formula & system & method & remark & energy of reaction with all species adsorbed separately [eV] \\
\hline
the reaction HI* → H* + I* on Rh(111) precovered with 3.0 CH2CHCH2 per nm² & 1.01 nm² cell & r2SCAN+rVV10//rev-vdW-DF2 & not checked against measurements; an adsorbed state may be short-lived; the slab's lower magnetic state isn't used & -2.30 \\
reaction Ir(EtCp)(chd)* → Ir(EtCp)* + chd* on Ir(100) & chd: 1,3-cyclohexadiene & RPBE//rev-vdW-DF2 & this method puts whole depositions too far uphill; an adsorbed state has a lower form, perhaps behind a barrier & -3.45 \\